Computed values

At the r2SCAN level, the (312) surface of Sc5Co2 (C2/c) (no spin) shows a work function φ of 3.33 eV.